We ran SCAN on Sr2SnNbO6 (P4/mmm) (at 9 GPa) and found that its computed electronic band gap is 0.00 eV.
We ran revPBE on Ge3Sn3Si2 (Cm) (at 1.5 GPa) and found that its computed electronic band gap is 0.00 eV.